nitrogen dioxide (P21, #4) by rev-vdW-DF2 → density 1.96 g/cm³; vs lab value: NO2 (solid, Im-3): density = 1.979 g/cm³ (78 K)